r2SCAN predicts that Be$_\text{Bi}$ in Aurivillius-phase strontium bismuth tantalate [Cmc2$_1$] has a distance from the Be atom to its nearest neighbour, O (charge +3) of 1.54 Å, a displacement of the Be atom from the lattice site (charge +3) of 1.23 Å, a distance from the Be atom to its nearest neighbour, O (charge -1) of 1.55 Å and a displacement of the Be atom from the lattice site (charge -1) of 1.27 Å.
r2SCAN predicts that Be$_\text{Ga}$ in alpha-gallium oxide [R-3c] has a distance from the Be atom to its nearest neighbour, O (charge +3) of 1.54 Å, a displacement of the Be atom from the lattice site (charge +3) of 0.85 Å, a distance from the Be atom to its nearest neighbour, O (charge +2) of 1.61 Å, a displacement of the Be atom from the lattice site (charge +2) of 0.58 Å, a distance from the Be atom to its nearest neighbour, O (charge +1) of 1.62 Å and a displacement of the Be atom from the lattice site (charge +1) of 0.52 Å.